First-principles data

Formula, Symmetry, System, Theory, E_f [eV]
Rb₅AuO₂Po, #123, "neutral missing polonium atom, 36-atom supercell, elemental reference states", r2SCAN+D3(BJ), 3.93